Simulation summary

We ran HSE06 on normal spinel magnesium gallate and found that its formation energy is -2.23 eV per atom.

We ran r2SCAN on hexagonal CsB4CN3 (space group P63/mmc, No. 194) and found that its formation energy is -1.02 eV per atom.

We ran r2SCAN on SrPtHg3Te (space group Cmcm) and found that its formation energy is -0.65 eV per atom.

We ran r2SCAN0 on monoclinic ordered Mg2Sn0.125Si0.875O4 (space group Cm, No. 8) and found that its formation energy is -2.96 eV per atom.